Task: estimate the HSE06 result for monoclinic CrMn₂NaCl₈ (P2/m).
Answer: calculated lowest direct bandgap 2.46 eV